Calculated properties

With TM, we obtain for a (111)-oriented surface of cubic Cs2PoI6 (space group Fm-3m) (20.3 Å thick) an ionization energy of 5.76 eV.